{"formula": "C-type O₃Y₂", "case": "N–vacancy complex (N_O–Va_O), defect charge of -1", "xc": "r²SCAN", "remark": "leaves out electrons in basins with no nucleus", "average Bader charge of 2 Y atoms 1.8 Å from the defect center [e]": 2.01, "net Bader charge of one oxygen atom located 2.8 Å from the centre of the defect [e]": -1.48, "average Bader charge of 2 O atoms 2.9 Å from the defect center [e]": -1.48, "net Bader charge of one yttrium atom located 3.0 Å from the centre of the defect [e]": 1.86, "net Bader charge of one yttrium atom located 3.1 Å from the centre of the defect [e]": 2.15, "net Bader charge of one oxygen atom located 3.2 Å from the centre of the defect [e]": -1.46}